[r²SCAN] Co6NiTa2V2 (P3m1), -4.5% biaxial strain in the (0001) plane: lattice constant a = 3.798 Å, lattice constant c = 10.24 Å, density = 11.38 g/cm³, mean distance to the nearest neighbour = 2.333 Å, shortest distance from Co to its first shell of neighbours = 2.193 Å, longest distance from Co to its first shell of neighbours = 2.990 Å
[HSE06+D3] rhombohedral C4Cl3CoO4Si (R3): lattice constant a = 10.02 Å, lattice constant c = 8.971 Å, density = 1.952 g/cm³, mean distance to the nearest neighbour = 1.469 Å, shortest distance from O to its first shell of neighbours = 1.135 Å, longest distance from O to its first shell of neighbours = 1.142 Å